* Ba₅In₄Ga (space group P4/mmm): DFT-r2SCAN net magnetization 0.0 μB per atom